Calculated properties

BaCrS2 (P4/nmm), Cu substituting for Cr, 1 in 8 / DFT (r2SCAN) / total spin moment m_s of the cell 3.047 μB / largest atomic spin magnetic moment 3.389 μB